a free-standing (010) film of 2 cation layers cut from polar orthorhombic (Pca21) HfO2, polar axis c, with 2 H2O taken up on each face per 26 Å² cell | r2SCAN+rVV10 (remark: not checked against measurements) | mean effective coordination number CN_eff for cation plane 1 from the top surface and its counterpart from the bottom surface: 6.8
unsupported (110) nanosheet comprising 8 cationic layers of m-ZrO2 (P21/c), 5 H2O adsorbed on each surface per 39 Å² cell | r2SCAN+rVV10 (remark: not checked against measurements) | mean effective coordination number CN_eff for cation plane 1 from the top surface and its counterpart from the bottom surface: 6.6 | mean effective coordination number CN_eff for cation plane 2 from the top surface and its counterpart from the bottom surface: 6.8 | mean effective coordination number CN_eff for cation plane 3 from the top surface and its counterpart from the bottom surface: 6.7 | mean effective coordination number CN_eff for cation plane 4 from the top surface and its counterpart from the bottom surface: 6.7